1. SrTiSiO5 in C2/c, Ti vacancy: r²SCAN with HSE06 band edges (remark: further charges may be stable) no. of unpaired e⁻ (charge 0) 2
2. orthorhombic ZnSiN2 in Pna21, vacant Si site (Va_{Si}): r²SCAN with HSE06 band edges no. of unpaired e⁻ (charge -2) 2